formula; space group; method; remark; net magnetization [μB/atom]
VFe3Ni4; Cmmm; r2SCAN+rVV10; -; 1.2
orthorhombic NaLiHg₂Cl₆ (sodium lithium mercury chloride); Pmc2₁; r2SCAN+rVV10; -; 0.0
tetragonal LaRh₂Sb₂ (lanthanum rhodium antimonide); P4/nmm; r2SCAN meta-GGA; -; 0.0
monoclinic LaO(OH); P2₁; r2SCAN+D4; -; 0.0
pyrochlore PbTiO₃; -; r2SCAN meta-GGA; -; 0.0
tetragonal KMgP (potassium magnesium phosphide); P4/nmm; r2SCAN+rVV10; -; 0.0
tetragonal Ca₂CuCoO₄ (calcium copper cobalt oxide); P4/mmm; r2SCAN+U; -; 0.0
orthorhombic Cu₂CoO₃ (copper cobalt oxide); Pmmn; r2SCAN meta-GGA; -; 0.0
cubic Mo-Re compound MoRe; Pm-3m; DFT (PBE); -; 0.0
CsKI2; R-3m; r2SCAN+rVV10; -; 0.0
LaCuW2O8; P-1; r2SCAN meta-GGA; -; 0.0
HfZn2Ga2; Cmmm; DFT (PBE); -; 0.0
xenotime-type LuPO₄; -; r2SCAN meta-GGA; -; 0.0
tetragonal LaAgAs₂ (lanthanum silver arsenide); P4/nmm; DFT (PBEsol); -; 0.0
monoclinic Sb₂Te₂S; P2₁/m; r2SCAN+rVV10; -; 0.0
TaP; P-6m2; DFT (PBE); -; 0.0
PaCl4F; Cc; r2SCAN+rVV10; -; 0.0
orthorhombic Th₂RuSi₃ (thorium ruthenium silicide); C222₁; r2SCAN meta-GGA; -; 0.0
BaNiS2; P4/nmm; r2SCAN+rVV10; -; 0.0
trigonal AgCuSc₂S₄ (silver copper scandium sulfide); P3m1; HSEsol; -; 0.0
cubic Cs₂NiCl₆ (cesium nickel chloride); Fm-3m; DFT (PBE); -; 0.0
tetragonal Hf₅Te₄ (hafnium telluride); I4/m; r2SCAN meta-GGA; -; 0.0
HoIr2B2; Fddd; DFT (PBE); 4f moments left out; 0.0
WRe3Co2B3; Amm2; r2SCAN meta-GGA; -; 0.0